{"formula": "MgSnIn4S8", "sg": "R3m", "xc": "r²SCAN+D3(BJ)-ATM+SOC", "density of states within about 0.4 eV of the Fermi level [states/eV per atom]": 0.161}
{"formula": "Ni3Ti-type TiPt3", "case": "Cd atom occupying a Pt lattice site (site 1 of 2), 1 out of 24", "xc": "DFT (r2SCAN)", "density of states within about 0.4 eV of the Fermi level [states/eV per atom]": 0.564}
{"formula": "Nb5W2", "sg": "I4/mmm", "xc": "DFT (PBEsol)", "density of states within about 0.4 eV of the Fermi level [states/eV per atom]": 0.946}
{"formula": "Ge7SiC4", "sg": "P3m1", "case": "neutral Si on the Ge site (site 5 of 7), supercell size: 36 atoms", "xc": "BEEF-vdW", "density of states within about 0.4 eV of the Fermi level [states/eV per atom]": 0.191}
{"formula": "SrLaSi4", "sg": "I-4m2", "xc": "hybrid DFT (HSE06)", "density of states within about 0.4 eV of the Fermi level [states/eV per atom]": 0.251}
{"formula": "Ag2CuSnS4", "sg": "I-4", "case": "neutral Sn on the Ag site (site 1 of 2), supercell size: 32 atoms", "xc": "HSE12", "density of states within about 0.4 eV of the Fermi level [states/eV per atom]": 0.272}
{"formula": "Ti2Sn3SSe9", "sg": "P1", "xc": "HSE06+D3(BJ)", "density of states within about 0.4 eV of the Fermi level [states/eV per atom]": 0.205}
{"formula": "Ti6TaSiC4", "sg": "P-6m2", "case": "Nb atom occupying a Ta lattice site, 1 out of 4", "xc": "HSE03", "density of states within about 0.4 eV of the Fermi level [states/eV per atom]": 0.387}
{"formula": "TaW3Se8", "sg": "Imm2", "case": "As atom occupying a Se lattice site (site 4 of 4), 1 out of 16", "xc": "r²SCAN+D3(BJ)", "density of states within about 0.4 eV of the Fermi level [states/eV per atom]": 0.268}
{"formula": "CsRbHgF6", "sg": "P3m1", "case": "neutral H interstitial defect, supercell size: 27 atoms", "xc": "DFT (PBEsol)", "remark": "doubtful: the cells may differ in a second way, such as a distortion that only some of them made, so their differences needn't come from the stated change", "density of states within about 0.4 eV of the Fermi level [states/eV per atom]": 0.513}
{"formula": "zirconium disilicide", "sg": "C2/c", "xc": "HSE12s", "density of states within about 0.4 eV of the Fermi level [states/eV per atom]": 0.218}
{"formula": "Ca5SbP2", "sg": "Fmmm", "xc": "hybrid DFT (HSE06)", "density of states within about 0.4 eV of the Fermi level [states/eV per atom]": 0.250}
{"formula": "ScPd5S", "sg": "P4/mmm", "case": "neutral vacant Pd site (11-fold site), supercell size: 28 atoms", "xc": "DFT (PBEsol)", "density of states within about 0.4 eV of the Fermi level [states/eV per atom]": 0.411}
{"formula": "ZrV4IrGa2", "sg": "I4/mmm", "xc": "r²SCAN+rVV10", "density of states within about 0.4 eV of the Fermi level [states/eV per atom]": 0.993}
{"formula": "Cu5SnAs", "sg": "P4/mmm", "case": "P atom occupying an As lattice site, 1 out of 4", "xc": "DFT (PBEsol)", "density of states within about 0.4 eV of the Fermi level [states/eV per atom]": 0.264}
{"formula": "Ru2PtAg", "sg": "Cm", "case": "neutral Pt on the Ag site, supercell size: 36 atoms", "xc": "hybrid DFT (HSE06)", "density of states within about 0.4 eV of the Fermi level [states/eV per atom]": 0.655}
{"formula": "Pd13Tl9", "sg": "P-3m1", "case": "neutral Pd self-interstitial, supercell size: 44 atoms", "xc": "r²SCAN+SOC", "density of states within about 0.4 eV of the Fermi level [states/eV per atom]": 0.356}
{"formula": "LaYPd6", "sg": "P4/mmm", "case": "Ca substituting for Y, 1 in 4", "xc": "SOGGA", "density of states within about 0.4 eV of the Fermi level [states/eV per atom]": 0.596}
{"formula": "BaCuBiAs", "sg": "P4/nmm", "case": "neutral vacant Ba site, supercell size: 32 atoms", "xc": "DFT (r2SCAN)", "density of states within about 0.4 eV of the Fermi level [states/eV per atom]": 0.540}
{"formula": "PbNbF6", "sg": "Fm-3m", "case": "vanadium atom occupying a Nb lattice site, 1 out of 4", "xc": "DFT (r2SCAN)", "density of states within about 0.4 eV of the Fermi level [states/eV per atom]": 0.227, "spin polarisation near the Fermi level [%]": 99.61, "net spin moment of the cell [μB]": 4, "largest spin moment on one atom [μB]": 1.538}
{"formula": "Sn2Si6C5Ge3", "sg": "Pm", "case": "neutral Ge on the Sn site (next to 3 C and 1 Ge), supercell size: 32 atoms", "xc": "DFT (r2SCAN)", "density of states within about 0.4 eV of the Fermi level [states/eV per atom]": 0.152}
{"formula": "Zr6NbMoC8", "sg": "C2/m", "case": "P atom occupying a C lattice site (site 2 of 4), 1 out of 24", "xc": "r²SCAN+SOC", "remark": "doubtful: the cells may differ in a second way, such as a distortion that only some of them made, so their differences needn't come from the stated change", "density of states within about 0.4 eV of the Fermi level [states/eV per atom]": 0.196}
{"formula": "Y3Ru2Ni", "sg": "P4/mmm", "xc": "r²SCAN+rVV10", "density of states within about 0.4 eV of the Fermi level [states/eV per atom]": 0.475}
{"formula": "WMoRh2", "sg": "Pmm2", "case": "neutral W-on-Rh antisite (site 2 of 2), 32-atom cell", "xc": "r²SCAN+rVV10+SOC", "density of states within about 0.4 eV of the Fermi level [states/eV per atom]": 0.768}
{"formula": "Yb3GdCu8", "sg": "P-4m2", "xc": "DFT (PBEsol)", "remark": "4f moments left out", "density of states within about 0.4 eV of the Fermi level [states/eV per atom]": 0.695, "spin polarisation near the Fermi level [%]": -15.39, "largest spin moment on one atom [μB]": 6.839}
{"formula": "In4N3P", "sg": "P3m1", "xc": "HSEsol", "density of states within about 0.4 eV of the Fermi level [states/eV per atom]": 0.062}
{"formula": "Cs2TaF2Br4", "sg": "C2/m", "xc": "r²SCAN+SOC", "density of states within about 0.4 eV of the Fermi level [states/eV per atom]": 0.302}
{"formula": "Ti7As2S2", "sg": "Imm2", "xc": "DFT (r2SCAN)", "density of states within about 0.4 eV of the Fermi level [states/eV per atom]": 0.619}
{"formula": "Sr2RhPtN", "sg": "P4/mmm", "xc": "DFT (r2SCAN)", "density of states within about 0.4 eV of the Fermi level [states/eV per atom]": 0.339}
{"formula": "Ba2InGa3Ge4", "sg": "P-4m2", "xc": "hybrid DFT (HSE06)", "density of states within about 0.4 eV of the Fermi level [states/eV per atom]": 0.294}
{"formula": "Mn3Fe3PtNi", "sg": "P4mm", "xc": "DFT (PBEsol)", "density of states within about 0.4 eV of the Fermi level [states/eV per atom]": 1.257, "spin polarisation near the Fermi level [%]": -6.72, "largest spin moment on one atom [μB]": 2.060}
{"formula": "tetragonal SrCuO2", "case": "Ge atom occupying a Cu lattice site, 1 out of 8", "xc": "r²SCAN+SOC", "density of states within about 0.4 eV of the Fermi level [states/eV per atom]": 0.140}